DFT results

We ran r2SCAN on Lu2ZrO5 [Cmcm, No. 63] and found that its total magnetic moment per atom is 0.0 μ_B/atom.

We ran r2SCAN on Cr2Ta2S7 [P3, No. 143] and found that its total magnetic moment per atom is 0.2 μ_B/atom.

We ran r2SCAN+U on titanium sesquioxide [Cc, No. 9] and found that its total magnetic moment per atom is 0.0 μ_B/atom.

When CsRbSn2I6 [Pmc21] is calculated with r2SCAN, the total magnetic moment per atom is 0.0 μ_B/atom.

When HgBe7Te8 [C2] is calculated with r2SCAN, the total magnetic moment per atom is 0.0 μ_B/atom.

We ran r2SCAN on Y8Rh3Pd21 [P4/mmm, No. 123] and found that its total magnetic moment per atom is 0.0 μ_B/atom.

When Er3Zr3RuPd2 [P-62m, No. 189] is calculated with r2SCAN (remark: 4f moments left out), the total magnetic moment per atom is 0.0 μ_B/atom.

We ran PBEsol on Hf6O11(CO3) [P-1] and found that its total magnetic moment per atom is 0.0 μ_B/atom.